{"formula": "Co₅PdSe₈", "sg": "F4̄3m", "xc": "r²SCAN", "calculated band gap [eV]": 0.00}
{"formula": "Sr₉Sb₃N₂", "sg": "P3̄m1", "xc": "r2SCAN+rVV10", "states at the Fermi level [per eV per atom]": 0.19}
{"formula": "LiCu5I6", "sg": "P3m1", "xc": "r2SCAN+rVV10", "electrons per atom (filled shells, Cu 3d)": 9.9, "band centre from the valence band top (filled shells, Cu 3d) [eV]": -1.67, "electrons per atom (filled shells, I 5p)": 5.4, "band centre from the valence band top (filled shells, I 5p) [eV]": -3.44}
{"formula": "Y3ZnAl2", "sg": "P-3m1", "xc": "r²SCAN", "absorption of a small sphere in water (400 to 700 nm) [μm²/μm³]": 13, "absorption of a small sphere in water (700 to 1350 nm) [μm²/μm³]": 2.9}
{"formula": "scandium(III) sulfate", "sg": "R3̄c", "xc": "HSE", "calculated band gap [eV]": 6.55}
{"formula": "BaCoRhP₂", "sg": "I4̄m2", "xc": "r²SCAN", "volume [Å³/atom]": 19.1}
{"formula": "Mg₃PtAg₂", "sg": "P3̄m1", "xc": "r²SCAN", "electrons per atom (filled shells, Pt 5d)": 9.5, "band centre from the Fermi level (filled shells, Pt 5d) [eV]": -3.13, "electrons per atom (filled shells, Ag 4d)": 9.9, "band centre from the Fermi level (filled shells, Ag 4d) [eV]": -5.47}
{"formula": "Ba₂LaInTe₄", "sg": "P2/m", "xc": "r2SCAN+rVV10", "elastic constant (C46) [GPa]": 12.4}